DFT results

triclinic Ti5N2 in #2, neutral titanium-site vacancy (site 2 of 3), cell size N_atoms = 28 / HSE06 / electronic DOS in a window of about ±0.4 eV centered on the Fermi energy: 0.465 states/eV per atom
orthorhombic Zr4CN2 in #74 / r2SCAN / electronic DOS in a window of about ±0.4 eV centered on the Fermi energy: 0.317 states/eV per atom / mixing enthalpy with respect to Cmmm Zr4N3 and Cmmm Zr4C3: -20.57 meV/atom
tetragonal MoSi in #129, neutral silicon-on-molybdenum antisite defect, cell size N_atoms = 32 / HISS / electronic DOS in a window of about ±0.4 eV centered on the Fermi energy: 0.270 states/eV per atom
tetragonal CaNb2Ir2 in #139 / HSE06 / electronic DOS in a window of about ±0.4 eV centered on the Fermi energy: 0.395 states/eV per atom
tetragonal Ti4NbVSi4 in #83 / optB88-vdW / electronic DOS in a window of about ±0.4 eV centered on the Fermi energy: 0.600 states/eV per atom
cubic Bi2Pd in #225, neutral palladium-on-bismuth antisite defect, cell size N_atoms = 24 / HSE06 / electronic DOS in a window of about ±0.4 eV centered on the Fermi energy: 0.399 states/eV per atom
CoAl2 in P4/mmm / rev-vdW-DF2 / electronic DOS in a window of about ±0.4 eV centered on the Fermi energy: 0.451 states/eV per atom
tetragonal Mg4Ag3In in #123, substitutional thallium on the indium site, substituted fraction x = 1/4 / r²SCAN+SOC / electronic DOS in a window of about ±0.4 eV centered on the Fermi energy: 0.257 states/eV per atom
monoclinic PtNiAl3 in #11 / PBEsol / electronic DOS in a window of about ±0.4 eV centered on the Fermi energy: 0.231 states/eV per atom
NaPt3O4 in Pm-3n, P substituting for O, 1 in 16 / HSE06 / electronic DOS in a window of about ±0.4 eV centered on the Fermi energy: 0.168 states/eV per atom
monoclinic Mg3YRhNi7 in #8, substitutional cadmium on the magnesium site (next to 1 Mg, 9 Ni, 3 Rh and 3 Y), substituted fraction x = 1/9 / r2SCAN / electronic DOS in a window of about ±0.4 eV centered on the Fermi energy: 0.905 states/eV per atom
tetragonal Ir2Zn2B in #127 / PBEsol / electronic DOS in a window of about ±0.4 eV centered on the Fermi energy: 0.328 states/eV per atom